First-principles data

Within r2SCAN, Mg substituting for Ti in NiAs-type TiSe (P63/mmc) (1 in 18) is found to have a density of states within about 0.4 eV of the Fermi level of 0.734 states/eV per atom.
Within PBEsol, Mn₆FeCo (P4/mmm) (remark: doubtful) is found to have a density of states within about 0.4 eV of the Fermi level of 1.203 states/eV per atom, a spin polarisation near the Fermi level of 9.11 % and a largest spin moment on one atom of 1.634 μB.
Within r2SCAN, a neutral Ag monovacancy (site 1 of 2) in Ag₂SnAsSe₄ (P1) (calculated in a cell of 32 atoms) (remark: doubtful: the cells may differ in a second way, such as a distortion that only some of them made, so their differences needn't come from the stated change) is found to have a density of states within about 0.4 eV of the Fermi level of 0.275 states/eV per atom.
Within r2SCAN, Pb incorporated on the Al sublattice (site 9 of 9) in PtAgCuAl₉ (P4mm) (on 1 of 36 sublattice sites) is found to have a density of states within about 0.4 eV of the Fermi level of 0.293 states/eV per atom.
Within HSE06, Ga incorporated on the Ir sublattice in Mo₃Ir (Pm3̄n) (on 1 of 8 sublattice sites) is found to have a density of states within about 0.4 eV of the Fermi level of 0.823 states/eV per atom.
Within r2SCAN, a neutral Ag monovacancy (site 1 of 4) in Au₄Ag₇Sb (C2/m) (calculated in a cell of 36 atoms) is found to have a density of states within about 0.4 eV of the Fermi level of 0.253 states/eV per atom.
Within PBEsol, Zr incorporated on the Ti sublattice (site 3 of 3) in Ti₃CrAl₂C₂ (P3m1) (on 1 of 12 sublattice sites) is found to have a density of states within about 0.4 eV of the Fermi level of 0.489 states/eV per atom.
Sb incorporated on the In sublattice in Pd₃In (Pm3̄m) (on 1 of 8 sublattice sites) was studied in optPBE-vdW, where its density of states within about 0.4 eV of the Fermi level equals 0.741 states/eV per atom.